Relaxed structures from a DFT study of these cases:
- a Se vacancy with added 2 F near the interface of amorphous Al2O3 on monolayer WSe2
- a Se vacancy near the interface of amorphous Al2O3 on monolayer WSe2

They can include metastable forms and reference structures, such as a clean host or a free molecule. Learned potentials proposed many of the starting structures, and made any amorphous part.

A periodic cell (Al64F2H8O100Se31W16, charge -2), relaxed in r2SCAN+rVV10:
221
Lattice="13.1978 0 0 0 11.4296 0 0 0 19.3007" pbc="T T T"
Se 10.303 0.823 1.376
Se 7.005 0.803 1.513
Se 5.328 3.667 1.54
Se 8.655 3.692 1.51
Se 3.68 6.517 1.541
Se 6.994 6.53 1.525
Se 5.332 9.393 1.537
Se 8.64 9.432 1.519
Se 0.354 0.75 1.617
Se 3.672 0.804 1.567
Se 2.024 3.659 1.557
Se 11.909 3.713 1.582
Se 0.373 6.536 1.553
Se 10.284 6.58 1.571
Se 2.039 9.391 1.56
Se 11.946 9.45 1.573
W 10.261 2.615 3.118
W 8.741 11.389 3.124
W 0.365 2.709 3.218
W 3.684 2.714 3.225
W 7.017 2.717 3.174
W 2.025 5.571 3.214
W 5.348 5.578 3.202
W 8.644 5.585 3.204
W 11.921 5.608 3.231
W 0.401 8.428 3.222
W 3.693 8.422 3.206
W 6.989 8.444 3.184
W 10.285 8.482 3.209
W 5.355 11.294 3.212
W 11.788 11.373 3.22
W 2.045 11.272 3.255
Se 7.095 0.83 4.843
Se 8.687 3.604 4.838
Se 11.864 3.618 4.838
Se 8.647 9.48 4.814
Se 0.306 0.812 4.878
Se 3.71 0.818 4.903
Se 2.017 3.663 4.889
Se 5.37 3.663 4.863
Se 0.376 6.517 4.898
Se 3.692 6.51 4.87
Se 7.002 6.54 4.868
Se 10.27 6.571 4.883
Se 2.051 9.356 4.892
Se 5.351 9.383 4.865
Se 11.927 9.43 4.86
F 10.454 0.247 5.567
F 10.463 2.393 6.838
Al 10.471 0.712 7.235
H 1.48 8.311 7.171
H 1.631 0.103 7.397
H 9.592 6.312 7.485
H 7.48 8.412 7.721
O 9.702 10.256 7.691
O 12.209 0.661 7.83
O 7.006 9.258 7.786
O 1.418 2.048 7.93
O 1.47 10.689 7.86
O 9.511 5.48 7.961
O 1.392 7.779 7.978
O 4.281 7.476 8.092
O 6.909 6.093 8.162
O 11.976 6.266 8.238
O 12.211 9.119 8.248
O 6.596 0.294 8.293
O 9.078 0.997 8.307
O 7.147 3.352 8.317
O 4.33 1.9 8.416
Al 8.105 10.852 8.382
Al 12.968 2.175 8.513
O 4.443 4.68 8.512
Al 5.371 8.918 8.488
O 12.091 3.591 8.64
O 4.223 10.254 8.616
Al 5.448 3.247 8.711
Al 12.896 7.567 8.687
Al 12.979 10.69 8.709
Al 8.009 4.932 8.801
Al 11.046 4.912 8.836
Al 5.401 6.279 8.903
Al 5.07 0.36 9.007
Al 2.778 7.364 9
Al 10.642 9.619 8.994
Al 2.653 1.977 9.087
Al 8.394 2.329 9.094
Al 2.468 10.282 9.378
O 9.414 3.71 9.516
O 2.288 5.873 9.772
O 5.931 7.982 9.851
O 9.983 8.323 9.938
O 11.559 10.859 9.922
O 2.785 0.469 10.059
Al 3.574 4.638 10.118
O 0.815 10.067 10.073
O 8.413 10.458 10.143
O 2.945 8.642 10.227
O 0.029 1.69 10.29
O 2.495 3.204 10.391
O 5.4 3.3 10.525
O 0.081 7.445 10.469
O 7.82 1.74 10.637
O 4.91 5.837 10.638
O 7.662 4.994 10.659
O 10.723 5.54 10.661
O 5.176 0.573 10.755
Al 1.025 6.014 11.083
Al 8.671 8.967 11.129
Al 11.999 0.664 11.172
Al 9.318 4.434 11.203
O 0.123 4.482 11.31
Al 10.824 7.294 11.294
Al 8.639 0.288 11.431
Al 0.014 9.269 11.429
Al 6.229 1.797 11.512
Al 0.923 2.813 11.489
Al 5.834 7.704 11.538
Al 6.064 4.709 11.555
Al 3.598 0.56 11.695
O 10.303 0.93 11.728
O 9.161 7.432 11.949
O 11.568 8.824 11.93
Al 3.038 8.614 12.008
O 7.005 8.925 12.042
O 10.497 3.478 12.168
Al 11.775 4.729 12.194
O 12.722 10.854 12.342
O 2.115 6.215 12.415
O 3.682 10.307 12.424
O 9.162 10.07 12.542
O 7.157 0.427 12.565
O 1.967 0.944 12.608
O 6.666 3.27 12.649
O 6.506 6.347 12.617
O 1.368 8.854 12.576
O 12.643 1.877 12.717
O 11.724 6.457 12.702
O 4.453 7.774 12.653
O 4.377 1.863 12.815
O 1.87 3.437 13.043
O 4.583 4.745 13.035
O 8.813 5.107 13.143
Al 8.176 6.739 13.14
Al 10.908 10 13.167
Al 10.668 1.934 13.258
Al 0.408 0.514 13.517
Al 7.52 9.652 13.604
Al 2.7 5.109 13.667
O 8.805 2.213 13.819
Al 5.079 6.437 13.797
Al 2.822 1.938 13.907
Al 5.268 3.185 13.911
Al 8.002 3.766 13.868
O 12.269 4.284 13.851
O 10.877 0.083 14.126
Al 4.03 10.355 14.149
Al 7.594 0.995 14.152
Al 0.545 3.532 14.337
Al 11.869 7.1 14.315
Al 1.252 8.992 14.31
O 7.993 8.013 14.363
O 11.026 8.701 14.484
O 5.658 9.952 14.649
O 3.631 6.186 14.819
O 0.584 10.564 14.77
O 8.018 10.869 14.824
O 3.429 0.44 14.898
O 6.22 1.793 14.943
O 1.05 1.877 14.89
O 6.623 4.302 14.862
O 2.953 9.095 14.877
O 11.054 2.334 15.025
O 3.748 3.18 14.961
O 1.474 4.907 14.992
O 0.285 7.67 14.974
Al 11.294 4.079 15.356
O 5.925 6.938 15.448
O 11.189 5.971 15.511
Al 10.737 0.674 15.796
O 9.501 4.204 15.958
Al 7.648 7.636 16.103
Al 10.649 8.956 16.217
O 12.884 3.63 16.256
Al 4.469 6.429 16.329
O 9.038 1.211 16.444
Al 5.853 10.148 16.416
O 12.353 0.558 16.597
Al 6.703 4.707 16.56
O 9.487 7.716 16.599
O 10.016 10.494 16.627
Al 0.298 10.601 16.591
Al 8.325 10.922 16.577
Al 3.318 0.518 16.666
Al 6.177 1.768 16.715
Al 0.412 1.895 16.684
Al 3.712 3.476 16.71
Al 0.979 4.828 16.674
Al 9.745 5.943 16.697
Al 3.118 8.965 16.689
Al 0.283 7.827 16.796
O 7.262 9.212 16.842
O 7.847 5.983 16.896
Al 9.058 2.839 17.028
O 4.924 4.797 16.989
O 12.249 9.085 16.96
O 4.162 10.383 17.005
O 6.68 0.153 17.107
O 1.618 0.517 17.116
O 1.439 9.187 17.054
O 4.428 1.877 17.181
O 7.238 3.116 17.266
O 2.103 3.617 17.313
O 3.829 7.594 17.364
O 0.507 6.278 17.462
O 10.349 2.869 18.207
O 10.609 5.467 18.157
H 11.507 5.811 18.241
O 12.944 2.235 18.416
H 11.946 2.415 18.375
H 10.54 3.829 18.377
H 0.152 2.93 18.953

A periodic cell (Al64F2H8O100Se31W16, charge -2), relaxed in r2SCAN+rVV10:
221
Lattice="13.1978 0 0 0 11.4296 0 0 0 19.3007" pbc="T T T"
Se 9.165 4.229 1.333
Se 7.653 1.288 1.422
Se 10.947 1.283 1.399
Se 2.653 4.135 1.438
Se 5.93 4.153 1.41
Se 12.581 4.195 1.385
Se 1.037 7.017 1.416
Se 4.314 7.008 1.413
Se 7.594 7.041 1.366
Se 10.927 7.047 1.389
Se 2.68 9.881 1.436
Se 5.968 9.892 1.411
Se 9.269 9.923 1.401
Se 12.603 9.875 1.392
Se 1.042 1.242 1.49
Se 4.317 1.292 1.458
W 10.819 3.259 2.887
W 9.244 6.092 3.025
W 2.682 0.331 3.141
W 12.54 0.279 3.1
W 5.998 0.357 3.095
W 9.364 0.393 3.079
W 0.99 3.188 3.099
W 4.307 3.205 3.11
W 7.616 3.238 3.052
W 2.675 6.049 3.088
W 5.973 6.066 3.069
W 12.563 6.067 3.06
W 1.031 8.905 3.09
W 4.33 8.911 3.079
W 7.621 8.917 3.053
W 10.934 8.934 3.054
F 11.034 0.724 4.459
Se 7.699 1.332 4.741
Se 12.428 4.07 4.68
Se 5.981 4.165 4.748
Se 9.285 4.156 4.672
Se 1.01 6.982 4.739
Se 4.335 7.002 4.744
Se 7.629 7.019 4.734
Se 10.9 7.02 4.713
Se 5.99 9.873 4.728
Se 9.282 9.898 4.7
Se 0.96 1.284 4.777
Se 4.351 1.3 4.783
Se 2.637 4.144 4.768
Se 2.69 9.835 4.768
Se 12.573 9.825 4.76
F 10.121 2.079 6.244
H 1.255 7.451 7.024
H 1.614 11.004 7.017
H 9.394 6.15 7.46
H 7.297 8.699 7.544
Al 10.64 1.531 7.711
O 9.279 9.816 7.717
O 12.215 0.634 7.81
O 6.685 9.407 7.801
O 1.357 10.512 7.805
O 1.359 2.261 8.033
O 9.339 5.345 7.981
O 1.178 7.489 7.997
O 4.084 7.397 8.127
O 6.722 5.943 8.168
O 12.01 8.855 8.163
O 6.937 3.256 8.333
O 4.23 1.822 8.446
O 11.484 3.018 8.407
O 11.969 5.805 8.386
Al 8.033 10.786 8.432
O 6.711 0.56 8.483
O 9.196 0.933 8.478
Al 5.162 8.828 8.528
Al 12.814 10.47 8.546
Al 12.974 2.087 8.602
O 4.229 4.633 8.593
O 4.157 10.269 8.632
Al 12.687 7.296 8.696
Al 5.256 3.228 8.758
Al 7.823 4.793 8.829
Al 10.763 4.641 8.893
Al 5.238 6.204 8.921
Al 10.438 9.401 8.884
Al 5.069 0.338 9.017
Al 2.584 7.24 9.038
Al 8.009 2.053 9.103
Al 2.58 1.928 9.154
Al 2.331 10.224 9.345
O 9.169 3.536 9.513
O 11.38 10.696 9.745
O 5.8 7.89 9.84
O 2.158 5.791 9.916
O 9.865 8.196 9.995
O 0.636 9.933 9.954
O 2.59 0.392 10.081
O 2.799 8.592 10.194
O 8.221 10.372 10.202
Al 3.456 4.554 10.259
O 13.002 1.665 10.353
O 2.381 3.102 10.494
O 13.043 7.329 10.488
O 5.199 3.263 10.578
O 7.496 4.895 10.687
O 10.523 5.366 10.689
O 4.808 5.801 10.693
O 5.034 0.506 10.761
O 7.658 1.673 10.777
Al 11.796 0.446 11.011
Al 9.11 4.25 11.238
Al 0.824 5.918 11.153
Al 8.492 8.851 11.154
O 13.134 4.358 11.302
Al 10.695 7.206 11.324
Al 13.064 9.231 11.403
Al 8.456 0.179 11.504
Al 5.655 7.518 11.522
Al 6.036 1.699 11.645
Al 0.796 2.711 11.573
Al 5.931 4.615 11.627
Al 3.461 0.473 11.702
O 10.19 0.774 11.715
O 9.037 7.344 12.01
Al 2.905 8.566 11.985
O 11.435 8.8 11.999
O 6.823 8.759 12.052
O 10.352 3.312 12.164
Al 11.585 4.613 12.209
O 12.714 10.891 12.183
O 3.568 10.216 12.418
O 1.864 6.104 12.514
O 1.224 8.778 12.532
O 6.959 0.281 12.636
O 1.89 0.846 12.637
O 4.268 7.656 12.646
O 8.944 9.958 12.58
O 6.529 3.19 12.713
O 6.344 6.222 12.677
O 11.579 6.363 12.687
O 4.298 1.755 12.834
O 12.692 1.953 12.912
O 1.764 3.327 13.063
O 4.414 4.646 13.056
O 8.666 4.978 13.148
Al 8.021 6.619 13.162
Al 10.491 1.795 13.252
Al 10.615 9.803 13.262
Al 0.321 0.409 13.494
Al 7.262 9.517 13.634
Al 2.477 4.977 13.721
O 8.645 2.064 13.787
Al 4.876 6.33 13.824
O 12.073 4.248 13.882
Al 2.706 1.839 13.953
Al 5.144 3.111 13.964
Al 7.914 3.664 14.003
O 10.751 11.363 14.106
Al 7.444 0.861 14.214
Al 0.3 3.29 14.248
Al 3.877 10.232 14.154
Al 11.687 6.936 14.333
Al 1.083 8.847 14.279
O 7.794 7.878 14.395
O 10.794 8.518 14.531
O 5.501 9.8 14.653
O 0.413 10.428 14.723
O 3.424 6.055 14.85
O 3.316 0.315 14.913
O 6.459 4.194 14.919
O 2.785 8.97 14.856
O 7.844 10.711 14.85
O 0.997 1.75 14.955
O 6.08 1.683 14.988
O 10.873 2.201 14.993
O 3.622 3.066 14.994
O 1.247 4.693 14.995
O 0.1 7.538 14.955
Al 11.104 3.944 15.359
O 10.951 5.834 15.522
O 5.711 6.821 15.49
Al 10.591 0.545 15.787
O 9.227 4.045 15.853
Al 7.444 7.503 16.131
O 12.641 3.464 16.277
Al 10.46 8.806 16.27
O 8.847 1.077 16.389
Al 4.258 6.285 16.362
Al 5.687 10.014 16.433
O 12.214 0.442 16.563
Al 6.491 4.571 16.624
O 9.278 7.587 16.648
O 9.858 10.374 16.631
Al 0.135 10.471 16.567
Al 8.157 10.783 16.599
Al 3.151 0.364 16.68
Al 0.317 1.782 16.716
Al 3.498 3.321 16.741
Al 0.742 4.643 16.656
Al 9.523 5.816 16.7
Al 2.938 8.824 16.675
Al 5.988 1.631 16.754
Al 0.108 7.681 16.788
O 7.646 5.845 16.928
O 7.084 9.08 16.873
Al 8.843 2.697 16.996
O 4.705 4.655 17.033
O 12.074 8.94 16.959
O 1.259 9.043 17.018
O 3.997 10.227 17
O 6.508 0.018 17.129
O 1.46 0.336 17.132
O 4.238 1.732 17.206
O 7.047 2.98 17.306
O 1.85 3.378 17.291
O 0.3 6.116 17.431
O 3.601 7.447 17.384
O 10.176 2.73 18.105
O 10.425 5.314 18.122
H 11.334 5.64 18.149
H 11.76 2.211 18.299
H 10.383 3.681 18.302
O 12.752 2.071 18.416
H 13.065 2.843 18.92

A periodic cell (Al64F2H8O100Se31W16, charge -1, net moment 1 μB), relaxed in r2SCAN+rVV10:
221
Lattice="13.1978 0 0 0 11.4296 0 0 0 19.3007" pbc="T T T"
Se 7.717 1.308 1.429
Se 10.994 1.333 1.442
Se 6.032 4.168 1.448
Se 9.258 4.236 1.378
Se 12.683 4.234 1.386
Se 1.117 7.048 1.431
Se 4.397 7.024 1.426
Se 7.673 7.056 1.396
Se 11 7.06 1.407
Se 2.755 9.905 1.441
Se 6.039 9.907 1.42
Se 9.333 9.914 1.386
Se 12.673 9.903 1.389
Se 1.119 1.282 1.47
Se 4.391 1.322 1.459
Se 2.743 4.164 1.455
W 10.961 3.335 2.95
W 9.385 0.345 3.071
W 12.627 0.326 3.075
W 2.751 0.364 3.137
W 6.061 0.377 3.101
W 1.071 3.212 3.11
W 4.39 3.223 3.127
W 7.709 3.222 3.099
W 2.756 6.078 3.104
W 6.051 6.09 3.096
W 9.325 6.112 3.058
W 12.646 6.093 3.08
W 1.096 8.948 3.094
W 4.403 8.931 3.088
W 7.703 8.948 3.072
W 11.001 8.966 3.057
F 11.04 0.887 4.319
Se 12.565 4.135 4.731
Se 9.372 4.191 4.709
Se 1.088 7.03 4.744
Se 10.984 7.057 4.731
Se 6.055 9.896 4.739
Se 9.361 9.9 4.735
Se 1.03 1.306 4.775
Se 4.415 1.317 4.794
Se 7.758 1.309 4.754
Se 2.721 4.169 4.783
Se 6.061 4.181 4.774
Se 4.41 7.03 4.765
Se 7.704 7.051 4.755
Se 2.759 9.87 4.771
Se 12.63 9.887 4.757
F 10.167 2.045 6.216
H 1.248 7.509 7.038
H 1.561 11.135 7.098
H 9.377 6.204 7.522
H 7.281 8.655 7.594
Al 10.632 1.526 7.721
O 9.277 9.819 7.719
O 12.206 0.633 7.794
O 6.669 9.381 7.795
O 1.328 10.532 7.813
O 1.357 2.266 7.999
O 9.318 5.355 7.97
O 1.16 7.509 8.007
O 6.698 5.93 8.144
O 4.061 7.385 8.12
O 11.991 8.879 8.192
O 6.914 3.246 8.304
O 9.163 0.932 8.435
O 4.205 1.81 8.432
O 11.478 3.021 8.398
O 11.944 5.821 8.352
Al 8.011 10.774 8.423
O 6.68 0.54 8.47
Al 5.139 8.816 8.529
Al 12.972 2.085 8.584
O 4.209 4.617 8.58
O 4.135 10.256 8.62
Al 12.793 10.492 8.597
Al 5.236 3.213 8.745
Al 12.663 7.308 8.697
Al 7.802 4.783 8.81
Al 10.752 4.647 8.874
Al 5.216 6.19 8.912
Al 10.424 9.44 8.925
Al 5.039 0.326 9.014
Al 2.565 7.233 9.045
Al 2.556 1.926 9.147
Al 7.988 2.048 9.081
Al 2.31 10.212 9.345
O 9.147 3.526 9.48
O 5.786 7.867 9.83
O 11.378 10.74 9.787
O 2.136 5.772 9.9
O 9.842 8.187 9.984
O 0.63 9.902 9.97
O 2.568 0.386 10.065
Al 3.431 4.544 10.246
O 2.802 8.585 10.194
O 8.21 10.36 10.189
O 13.049 1.631 10.31
O 2.374 3.085 10.507
O 13.041 7.298 10.482
O 5.189 3.243 10.562
O 7.475 4.874 10.671
O 10.509 5.345 10.662
O 4.782 5.783 10.683
O 4.998 0.501 10.759
O 7.642 1.665 10.753
Al 11.825 0.497 11.117
Al 0.807 5.875 11.143
Al 8.478 8.833 11.143
Al 9.094 4.234 11.209
O 13.115 4.311 11.283
Al 10.657 7.161 11.315
Al 13.043 9.157 11.392
Al 8.444 0.167 11.49
Al 5.64 7.518 11.515
Al 6.027 1.687 11.608
Al 0.782 2.658 11.582
Al 5.907 4.605 11.606
Al 3.412 0.487 11.691
O 10.146 0.749 11.721
O 8.997 7.305 11.981
Al 2.89 8.575 11.982
O 11.408 8.72 11.977
O 6.805 8.757 12.041
O 10.308 3.302 12.156
Al 11.576 4.563 12.195
O 12.664 10.766 12.219
O 3.504 10.24 12.426
O 1.841 6.062 12.505
O 1.21 8.729 12.532
O 6.939 0.278 12.61
O 1.784 0.899 12.589
O 4.254 7.662 12.637
O 8.936 9.929 12.573
O 12.461 1.749 12.739
O 6.482 3.166 12.696
O 6.321 6.21 12.662
O 11.548 6.302 12.689
O 4.216 1.758 12.834
O 1.678 3.335 13.111
O 4.379 4.638 13.06
Al 10.513 1.771 13.242
O 8.632 4.959 13.151
Al 8 6.6 13.159
Al 10.637 9.796 13.218
Al 0.226 0.375 13.491
Al 7.276 9.506 13.618
Al 2.489 4.99 13.731
O 8.619 2.054 13.812
Al 4.871 6.337 13.817
Al 2.641 1.836 13.936
Al 7.848 3.631 13.937
O 12.078 4.143 13.857
Al 5.09 3.091 13.955
O 10.733 11.331 14.114
Al 7.403 0.852 14.192
Al 3.84 10.243 14.157
Al 11.673 6.931 14.315
Al 1.063 8.834 14.272
Al 0.349 3.407 14.396
O 7.788 7.872 14.382
O 10.792 8.509 14.506
O 5.463 9.81 14.651
O 0.389 10.411 14.733
O 3.431 6.079 14.847
O 7.816 10.713 14.842
O 3.234 0.323 14.898
O 0.866 1.74 14.91
O 6.436 4.17 14.904
O 2.758 8.97 14.86
O 6.031 1.663 14.972
O 10.86 2.172 15.018
O 3.561 3.066 14.995
O 0.086 7.524 14.961
O 1.279 4.777 15.066
Al 11.084 3.92 15.348
O 10.97 5.807 15.504
O 5.72 6.817 15.479
Al 10.54 0.509 15.783
O 9.264 4.045 15.916
Al 7.441 7.492 16.121
Al 10.441 8.794 16.239
O 12.676 3.479 16.265
O 8.837 1.057 16.432
Al 4.27 6.295 16.36
Al 5.657 10.007 16.425
O 12.152 0.391 16.584
Al 6.497 4.56 16.604
O 9.276 7.565 16.626
O 9.818 10.343 16.625
Al 0.098 10.439 16.565
Al 8.124 10.767 16.592
Al 3.112 0.379 16.668
Al 5.968 1.623 16.74
Al 0.202 1.724 16.681
Al 3.501 3.344 16.75
Al 0.762 4.68 16.733
Al 9.533 5.795 16.697
Al 2.916 8.825 16.673
Al 0.081 7.677 16.789
O 7.644 5.834 16.926
O 7.062 9.071 16.863
Al 8.845 2.684 17.01
O 4.719 4.663 17.026
O 12.049 8.936 16.952
O 1.238 9.035 17.04
O 3.961 10.243 16.992
O 6.48 0.009 17.128
O 1.413 0.356 17.112
O 4.217 1.736 17.198
O 7.038 2.965 17.296
O 1.896 3.481 17.374
O 3.609 7.46 17.382
O 0.246 6.134 17.492
O 10.443 5.342 18.142
H 11.357 5.66 18.131
O 10.162 2.744 18.156
H 11.707 2.246 18.311
H 10.369 3.705 18.311
O 12.707 2.072 18.401
H 13.072 2.843 18.865

A periodic cell (Al64F2H8O100Se31W16), relaxed in r2SCAN+rVV10:
221
Lattice="13.1978 0 0 0 11.4296 0 0 0 19.3007" pbc="T T T"
Se 1.168 1.25 1.429
Se 4.424 1.277 1.441
Se 7.729 1.272 1.401
Se 11.02 1.251 1.359
Se 2.774 4.129 1.447
Se 6.081 4.13 1.447
Se 1.129 6.99 1.444
Se 4.434 6.971 1.433
Se 7.733 6.993 1.427
Se 11.033 7.015 1.443
Se 2.783 9.844 1.438
Se 6.079 9.844 1.419
Se 9.363 9.859 1.383
Se 12.704 9.854 1.388
Se 9.369 4.161 1.451
Se 12.653 4.169 1.452
W 9.397 0.327 3.026
W 12.674 0.325 3.021
W 11.014 3.143 3.042
W 2.783 0.32 3.118
W 6.088 0.327 3.087
W 1.105 3.164 3.101
W 4.427 3.176 3.116
W 7.75 3.166 3.103
W 2.78 6.033 3.111
W 6.09 6.04 3.109
W 9.382 6.059 3.107
W 12.669 6.051 3.12
W 1.119 8.902 3.101
W 4.437 8.88 3.09
W 7.747 8.908 3.086
W 11.029 8.944 3.073
F 11.078 1.226 4.162
Se 7.776 1.253 4.743
Se 9.409 4.123 4.744
Se 6.086 9.854 4.741
Se 9.403 9.912 4.737
Se 12.652 9.908 4.745
Se 1.071 1.261 4.757
Se 4.444 1.27 4.779
Se 2.757 4.118 4.78
Se 6.096 4.126 4.776
Se 12.623 4.086 4.761
Se 1.124 6.991 4.769
Se 4.44 6.982 4.772
Se 7.738 7.011 4.777
Se 11.024 7.039 4.773
Se 2.79 9.831 4.763
F 10.186 1.916 6.193
H 1.578 11.039 7.093
H 1.153 8.359 7.405
H 9.369 6.237 7.561
H 7.27 8.637 7.63
Al 10.633 1.497 7.74
O 9.273 9.833 7.706
O 12.22 0.623 7.795
O 6.661 9.373 7.803
O 1.328 10.429 7.797
O 1.352 2.249 7.977
O 9.306 5.367 7.965
O 1.128 7.586 7.99
O 6.674 5.932 8.132
O 4.049 7.396 8.108
O 11.982 8.891 8.19
O 6.908 3.25 8.291
O 11.938 5.811 8.339
O 9.152 0.936 8.442
O 4.2 1.812 8.42
O 11.463 3.013 8.372
Al 8.001 10.778 8.425
O 6.669 0.538 8.458
Al 5.129 8.817 8.54
Al 12.97 2.091 8.578
O 4.19 4.612 8.569
O 4.123 10.258 8.623
Al 12.777 10.498 8.625
Al 12.635 7.307 8.696
Al 5.229 3.214 8.752
Al 7.785 4.793 8.808
Al 10.737 4.645 8.876
Al 5.196 6.191 8.911
Al 10.408 9.454 8.928
Al 5.031 0.33 9.012
Al 2.541 7.261 9.012
Al 2.554 1.937 9.134
Al 7.984 2.062 9.084
Al 2.311 10.214 9.374
O 9.14 3.538 9.477
O 2.061 5.796 9.824
O 5.767 7.852 9.832
O 11.363 10.754 9.793
O 9.844 8.188 9.978
O 0.623 9.914 9.985
O 2.555 0.4 10.056
Al 3.36 4.587 10.206
O 2.794 8.585 10.194
O 8.218 10.358 10.184
O 13.038 1.642 10.302
O 2.353 3.107 10.484
O 12.974 7.298 10.49
O 5.214 3.215 10.555
O 7.639 1.662 10.748
O 7.454 4.883 10.662
O 10.503 5.351 10.66
O 4.73 5.768 10.674
O 4.987 0.495 10.756
Al 11.816 0.515 11.132
Al 0.773 5.885 11.123
Al 8.482 8.836 11.147
Al 9.078 4.251 11.211
O 13.098 4.317 11.28
Al 10.669 7.17 11.313
Al 13.024 9.17 11.406
Al 8.438 0.17 11.489
Al 5.635 7.537 11.524
Al 6.019 1.695 11.59
Al 0.77 2.666 11.577
Al 5.875 4.602 11.596
Al 3.403 0.492 11.689
O 10.135 0.756 11.729
O 9.001 7.31 11.979
Al 2.875 8.562 11.986
O 11.392 8.736 11.989
O 6.804 8.768 12.036
O 10.29 3.309 12.155
Al 11.559 4.567 12.196
O 12.663 10.778 12.22
O 1.871 6.051 12.443
O 3.479 10.239 12.418
O 1.192 8.716 12.534
O 6.93 0.28 12.604
O 1.772 0.912 12.579
O 6.311 6.217 12.646
O 4.25 7.67 12.641
O 8.926 9.937 12.577
O 12.446 1.755 12.728
O 6.473 3.166 12.691
O 11.544 6.307 12.695
O 4.203 1.763 12.828
O 1.67 3.344 13.101
O 4.38 4.64 13.062
O 8.62 4.965 13.142
Al 10.497 1.781 13.248
Al 7.991 6.609 13.15
Al 10.619 9.802 13.231
Al 0.218 0.387 13.49
Al 7.268 9.518 13.616
Al 2.49 4.998 13.709
O 8.609 2.061 13.825
Al 4.871 6.339 13.815
Al 2.634 1.844 13.926
Al 7.827 3.634 13.914
O 12.064 4.145 13.856
Al 5.081 3.092 13.952
Al 3.828 10.247 14.149
O 10.725 11.338 14.122
Al 7.386 0.859 14.184
Al 11.664 6.939 14.321
Al 1.051 8.845 14.274
Al 0.344 3.422 14.386
O 7.779 7.879 14.377
O 10.783 8.515 14.515
O 5.455 9.821 14.643
O 0.379 10.422 14.735
O 3.422 6.088 14.837
O 7.807 10.727 14.844
O 3.221 0.329 14.889
O 0.85 1.749 14.899
O 6.433 4.174 14.899
O 2.748 8.977 14.858
O 6.017 1.668 14.97
O 10.854 2.178 15.027
O 3.549 3.071 14.991
O 1.269 4.798 15.045
O 0.079 7.534 14.965
Al 11.08 3.93 15.35
O 10.976 5.817 15.52
O 5.715 6.82 15.474
Al 10.53 0.514 15.789
O 9.277 4.06 15.94
Al 7.433 7.5 16.117
Al 10.434 8.799 16.245
O 12.68 3.491 16.264
Al 4.261 6.303 16.352
Al 5.649 10.018 16.416
O 8.839 1.063 16.455
O 12.14 0.396 16.597
Al 6.495 4.569 16.596
O 9.267 7.573 16.631
O 9.808 10.346 16.634
Al 0.091 10.446 16.565
Al 8.115 10.776 16.592
Al 3.105 0.39 16.658
Al 5.962 1.633 16.737
Al 0.185 1.727 16.661
Al 3.498 3.358 16.744
Al 0.765 4.704 16.716
Al 9.528 5.804 16.706
Al 2.91 8.833 16.669
Al 0.074 7.687 16.79
O 7.637 5.843 16.932
O 7.051 9.078 16.861
Al 8.844 2.695 17.014
O 4.718 4.673 17.022
O 12.041 8.943 16.963
O 1.233 9.046 17.046
O 3.953 10.254 16.988
O 6.472 0.019 17.132
O 1.405 0.374 17.109
O 4.209 1.747 17.197
O 7.035 2.974 17.297
O 1.904 3.527 17.382
O 3.601 7.466 17.38
O 0.239 6.144 17.499
H 11.35 5.67 18.129
O 10.153 2.77 18.18
O 10.429 5.371 18.171
H 11.718 2.295 18.302
H 10.354 3.738 18.315
O 12.715 2.104 18.397
H 13.1 2.895 18.805
